First-principles data

formula; symmetry; case; functional; remark; isotropic hyperfine parameter a for ²⁷Al [MHz]; ²⁷Al anisotropic hyperfine constant b (A∥ = a + 2b) [MHz]
alpha-Al₂O₃; R3̄c, #167; iridium-for-aluminum substitution, charge -2, spin 1, about C3 symmetry, nucleus: Al with 6 O at 1.91 to 1.93 Å, 2.7 Å from the atom with the most spin; DD-PBE0 on HSE06 geometries; "this charge is never the stable one; the isotropic part lacks core polarization"; -3.25; 0.70
wurtzite AlN; -; technetium-for-aluminum substitution, charge -1, spin 5/2, about C3v symmetry, nucleus: Al with 4 N at 1.85 to 1.90 Å, 3.07 Å from the atom with the most spin, mean of 3 alike; r²SCAN on HSE06 geometries; the isotropic part lacks core polarization; 2.65; 0.43